First-principles data

crystal & case & method & remark & reaction energy with each species adsorbed separately [eV] \\
\hline
reaction CH3CH(CH3)NCH(O)CHNCH(CH3)CH3* → iPr-dad* + O* on Ni(111) & iPr-dad: 1,4-diisopropyl-1,4-diazabutadiene & rev-vdW-DF2 & not checked against measurements & -1.08 \\
surface step CH$_{2}$* + O* → CH* + OH* on the (111) face of molybdenum & - & RPBE//rev-vdW-DF2 & not checked against measurements & 0.05 \\